Simulation summary

When Sc on Hf's site in free-standing monolayer 1T-HfS2 is calculated with r2SCAN+rVV10 (remark: depends on the cell's size; a lower bound, as the guest's own compounds aren't counted; not checked against measurements), the neutral defect formation energy under Hf-rich conditions, with μ_Sc referenced to hcp Sc is 0.70 eV and the neutral defect formation energy under S-rich conditions, with μ_Sc referenced to hcp Sc is -4.51 eV.